Computed values

Formula	Symmetry	System	Method	Gap of the paramagnet by DMFT [eV]	Paramagnet's largest lasting local moment along one axis by DMFT [μB]	Largest instantaneous local moment along one axis by DMFT [μB]
Fe₃Li₅O₈	C2, No. 5	double counting: following, bands: pbesol, kelvin: 600	PBEsol+DMFT at 600 K, paramagnetic	0.8	4.61	4.64